Calculated properties

Compound & Space group & System & lab value & Theory & Workfunction [eV] \\
\hline
orthorhombic Hf2ZrGaN(011) slab & Cmcm & - & - & r2SCAN meta-GGA & 3.71 \\
monoclinic BaPt2SnSb(11-2) slab & P2_1/m & - & - & r2SCAN meta-GGA & 3.63 \\
monoclinic Nb2PdTe6(20-1) slab & C2/m & - & - & r2SCAN+rVV10 & 4.84 \\
tetragonal HfNi4P2(111) slab & P4_2/mnm & non-spin-polarized & - & r2SCAN meta-GGA & 4.20 \\
orthorhombic Mg2HfIr3(100) slab & Cmmm & - & - & r2SCAN meta-GGA & 4.50 \\
monoclinic Zr9C4O2(10-3) slab & C2/m & - & - & r2SCAN meta-GGA & 3.20 \\
tetragonal ZrTiAs(114) slab & I4/mmm & - & - & r2SCAN meta-GGA & 3.54 \\
antiperovskite Sc3AlC(210) slab & Pm-3m & - & - & DFT (PBEsol) & 3.26 \\
orthorhombic U2NiC3(103) slab & Pnma & - & - & r2SCAN meta-GGA & 3.38 \\
orthorhombic Ir3Sn4(011) slab & Pnma & - & - & DFT (PBEsol) & 4.37 \\
TbTh3 & Pm-3m & (110) surface & - & r2SCAN meta-GGA & 3.15 \\
ThFe2Co3 & Cmmm & (131) surface & - & r2SCAN meta-GGA & 3.65 \\
hexagonal Hf2Fe3Si(10-10) slab & P6_3/mmc & - & - & r2SCAN meta-GGA & 4.05 \\
hexagonal TiN(10-10) slab & P6_3/mmc & - & TiN (Fm-3m): work function = 3.75 eV & r2SCAN meta-GGA & 3.06 \\
Pd3Se2 & R32 & (10-14) surface & - & r2SCAN meta-GGA & 5.20 \\
orthorhombic Zr7In3N2(010) slab & Cmmm & - & - & r2SCAN meta-GGA & 3.91 \\
Y3SnN2 & P63/mmc & (10-10) surface & - & r2SCAN meta-GGA & 2.79 \\
AcSnO & P4/nmm & (101) surface & - & r2SCAN meta-GGA & 3.10 \\
hexagonal MgNbN2(10-13) slab & P6_3/mmc & - & - & r2SCAN meta-GGA & 3.58 \\
tetragonal LiSr2Ga7(112) slab & P-4m2 & - & - & r2SCAN meta-GGA & 3.70 \\
Y5Ge3 & P63/mcm & (10-11) surface & - & r2SCAN meta-GGA & 3.09 \\
monoclinic V5C2(131) slab & C2/m & - & - & r2SCAN meta-GGA & 3.78 \\
fcc Al(111) slab & - & - & work function = 4.25 eV (single crystal, (111) face, clean surface) & r2SCAN+rVV10 & 4.13 \\
zeta-Fe2N-type W2C(121) slab & - & - & W2C (phase not stated): work function = 4.58 eV (thermionic emission) & r2SCAN meta-GGA & 4.80 \\